Computed values

At the r²SCAN level, LiCdPTe4 in No. 82 shows a density of 4.579 g/cm³, a mean NN distance of 2.563 angstrom, a cell length a of 6.758 angstrom, a length of lattice vector c of 10.49 angstrom and an avg. 1NN shell distance (Te site) of 2.468 angstrom.
At the GGA-PBEsol level, Pb2MgS2Se in No. 164 shows a volume of 23.8 Å³ per atom.
At the TM level, InGeSn4Te6 in C2/m shows an electronic density of states near the Fermi level (within about 0.4 eV) of 0.252 states/eV per atom.
According to HSE, WO3 in P4/nmm (+1.5% shear strain between [001] and [110]) has a lowest zone-center optical phonon frequency (negative if imaginary) of -188.0 cm^-1.
At the r²SCAN level, MgAgCl3 in No. 148 (+4.5% biaxial (0001) strain at constant perpendicular cell length) shows a calculated direct band gap of 3.734 eV.
According to r²SCAN, Cs4GaI5 in I4 (remark: without LO-TO splitting) has an ω_max(Γ) of 112 cm^-1.
At the SOGGA level, La4PAsBiSb in No. 10 shows an E_f of -1.30 eV/atom.
At the HSE level, hafnium(IV) silicate in No. 141 (+3% biaxial (001) strain at constant perpendicular cell length) shows a calculated direct band gap of 7.073 eV.
According to HSE, Li2GeSe3 in No. 44 has a cell length a of 3.908 angstrom, a cell length b of 12.12 angstrom, a length of lattice vector c of 5.978 angstrom, a density of 3.794 g/cm³ and a mean NN distance of 2.394 angstrom.
At the HSEsol level, LiAgAl2Se4 in No. 82 shows a calculated direct band gap of 3.152 eV, a Voigt–Reuss–Hill shear modulus of 19.70 GPa, an E_VRH of 52.32 GPa, a c11 of 69.40 GPa, a c12 of 39.16 GPa and a c13 of 43.82 GPa.
According to PBEsol+D3, aluminum orthoarsenate in No. 65 has a harmonic mean of the directional hole effective masses of 1.240 mₑ.
According to rVV10, Sn3GeS2Se6 in P3m1 (-2.4% uniaxial strain along [1-100]) has an E_strain of 3.722 meV atom⁻¹ and an axial stress under uniaxial loading (tensile positive) of -1.745 GPa.